DFT results

Mg6TiS8 (Fm-3m) | r²SCAN+rVV10 | theoretical lowest direct bandgap 1.610 eV
Co2Ni2AgAl5 (P2/m) | SevenNet-l3i5 (machine-learned potential) | Voigt–Reuss–Hill shear modulus 38.90 GPa | VRH Young's modulus 107.8 GPa | Poisson's ratio from the Hill-averaged bulk and shear moduli 0.386 | polycrystalline longitudinal sound velocity 5.795 km s⁻¹ | polycrystalline transverse sound velocity 2.502 km s⁻¹ | ΘD (elastic) 360.0 K
Cs2NiBrCl5 (I4mm), +2.4% biaxial strain in the (001) plane, other dimensions held | sX-LDA | CBM effective mass 1.18 m0
MgCu2F8 (I422) | r2SCAN | energy at which optical absorption first reaches 10 per micrometre 1.823 eV | spectral reflectance at 589 nm 14.99 % | refractive index n (λ = 589 nm) 2.039 | extinction coefficient k at 589 nm 0.599 | refractive index n (λ = 193 nm) 0.862 | extinction coefficient k at 193 nm 0.070
Y2CuAl (P4/mmm) | PBEsol | B0 72 GPa
TaMo3 (Immm), -2% uniaxial strain along [001] | PET-OMAD-S (machine-learned potential) | strain energy 4.363 meV per atom | uniaxial stress (tension positive) -4.401 GPa
TiW2AlC2 (P63/mmc), +1.5% biaxial strain in the (0001) plane | SevenNet-l3i5 (machine-learned potential) | average volume per atom 12.6 Å³ per atom
CoZn (Pmmn) | HSE06 (remark: doubtful: it relaxed to a cell whose proportions differ from the given one's by over 8%; without LO-TO splitting) | highest phonon wavenumber at q = 0 (without LO–TO splitting) 237 cm⁻¹
UCo2Ni2Sn (Imm2), +3.6% biaxial strain in the (100) plane | r2SCAN | theoretical VBM–CBM gap 0.00 eV
Pt3Cu5 (I-4m2) | PET-OMat-S (machine-learned potential) | E_form -0.14 eV atom⁻¹
MoRu2 (C2/m), +3% uniaxial strain along [100] | AM05 | average volume per atom 14.2 Å³ per atom
Rb2FeF5 (P4/mmm), +3% uniaxial strain along [001] | PBEsol (remark: doubtful: the result may have an error that comes from the set-up or the analysis) | largest local magnetic moment (spin contribution) 3.819 Bohr magnetons [experiment: unstrained Rb2FeF5 (Pnma): ordered moment = 3.5 μB (for Fe, extrapolated to 0 K)]
TiNbSb (P4/nmm) | r2SCAN | D(E) averaged from about 0.2 eV below to about 0.2 eV above EF 0.508 states/eV per atom | Voigt–Reuss–Hill shear modulus 82.40 GPa | VRH Young's modulus 207.6 GPa | ΔE relative to I4mm 14.33 meV per atom | Poisson's ratio from the Hill-averaged bulk and shear moduli 0.259 | polycrystalline longitudinal sound velocity 5.706 km s⁻¹
Ti2Ni4InGa (P4/mmm) | HSEsol (remark: doubtful: it relaxed to a cell whose proportions differ from the given one's by over 8%) | theoretical VBM–CBM gap 0.00 eV
YFe2Ge2 (I4/mmm), +0.75% biaxial strain in the (001) plane | r2SCAN (remark: doubtful: it relaxed to a cell whose proportions differ from the given one's by over 8%) | average volume per atom 16.9 Å³ per atom
Li2CdGe (Fm-3m) | PBEsol | elastic tensor component C44 46.87 GPa | Poisson's ratio from the Hill-averaged bulk and shear moduli 0.302
TaVSSe3 (P3m1), on the lattice of TaSnSSe3 | rev-vdW-DF2 | ⟨dNN⟩ 2.561 Å | average nearest-neighbor distance at the 6-coordinate V site 2.555 Å
MnFe6 (C2/m), +1% uniaxial strain along [010] | MACE-MPA-0 (machine-learned potential) (remark: not the ground state) | average volume per atom 10.9 Å³ per atom
praseodymium oxyselenide (Pr2O2Se) (P-3m1) | r²SCAN+SOC | total magnetic moment per atom 0.79 μ_B/atom
C2H8FN4O4P (Cc), at 1.5 GPa | r²SCAN+D3(BJ) | theoretical lowest direct bandgap 5.547 eV
SnY4S7 (P-3m1), on the lattice of SnBi4S7 | r²SCAN+rVV10 | theoretical VBM–CBM gap 1.76 eV
Mg2Hg3SeTe4 (Immm) | vdW-DF2 | theoretical VBM–CBM gap 0.00 eV
MgTiFe4 (F-43m), +0.5% uniaxial strain along [111] | PBEsol (remark: doubtful) | D(E) averaged from about 0.2 eV below to about 0.2 eV above EF 0.739 states/eV per atom | spin polarisation near the Fermi level 24.06 % | largest local magnetic moment (spin contribution) 1.553 Bohr magnetons | magnetocrystalline anisotropy energy (positive for an easy axis) -0.001 meV per atom | MAE per unit volume (positive for easy-axis anisotropy) -0.009 MJ/m³ | local orbital moment on the most magnetic species 0.035 Bohr magnetons
tin(IV) sulfide (SnS2), two-dimensional structure | rev-vdW-DF2 | electron affinity χ 5.43 eV
MnCoGa (I4mm) | rMS-RPBEl | average volume per atom 12.8 Å³ per atom
Co2In3 (P-3m1) | PBEsol+SOC | D(E) averaged from about 0.2 eV below to about 0.2 eV above EF 0.942 states/eV per atom | largest local magnetic moment (spin contribution) 0.361 Bohr magnetons | maximum on-site orbital magnetic moment (absolute value) 0.038 Bohr magnetons
Sc3VCo4 (R-3m) | SevenNet-0 (machine-learned potential) | elastic tensor component C44 31.81 GPa | Poisson's ratio from the Hill-averaged bulk and shear moduli 0.398 | polycrystalline longitudinal sound velocity 5.670 km s⁻¹ | polycrystalline transverse sound velocity 2.337 km s⁻¹ | ΘD (elastic) 323.4 K
Cs2NaMnH6 (P-3m1), +3% biaxial strain in the (0001) plane | HSE06 | largest local magnetic moment (spin contribution) 2.141 Bohr magnetons
NbNi7 (Fm-3m) | SevenNet-0 (machine-learned potential) | average volume per atom 11.7 Å³ per atom
HfTiS2Se2 (P-3m1) | HSE06+D3(BJ) (remark: doubtful) | theoretical lowest direct bandgap 0.342 eV
AlAsSSe3 (P1) | MACE-MPA-0+D3(BJ) (machine-learned potential) (remark: without LO-TO splitting) | highest phonon wavenumber at q = 0 (without LO–TO splitting) 398 cm⁻¹
Mn4NO (I41md) | r2SCAN (remark: not the ground state; doubtful: it relaxed to a cell whose proportions differ from the given one's by over 8%) | average volume per atom 12.7 Å³ per atom